{"compound": "NiCp(NO) adsorbed on Si-terminated NiSi2(111) precovered with 5.2 I per nm²", "system": "1.15 nm² surface supercell", "method": "rev-vdW-DF2", "remark": "an adsorbed state may be short-lived", "nearest surface Si distance from adsorbate Ni [Å]": 2.34, "shortest bond from adsorbate Ni to surface Ni [Å]": 2.59, "nearest surface Si distance from adsorbate C [Å]": 1.98, "nearest surface Si distance from adsorbate N [Å]": 1.89, "longest Ni-C bond length in the adsorbate [Å]": 2.15, "max. C-C bond length (adsorbate) [Å]": 1.51}
{"compound": "Ni(CH2CHCH)Cp adsorbed on Ni/Si-terminated NiSi(010) (axes b < a < c)", "method": "rev-vdW-DF2", "remark": "an adsorbate's ring lies on the surface, and has nearly left its metal", "nearest surface Si distance from adsorbate Ni [Å]": 2.17, "shortest bond from adsorbate Ni to surface Ni [Å]": 2.42, "nearest surface Ni distance from adsorbate C [Å]": 2.09, "nearest surface Si distance from adsorbate C [Å]": 1.91, "max. C-C bond length (adsorbate) [Å]": 1.54, "longest Ni-C bond length in the adsorbate [Å]": 2.06}